First-principles data

According to r2SCAN, Cr₅Te₄Se₄ (C2/m) has a compression modulus of 50 GPa.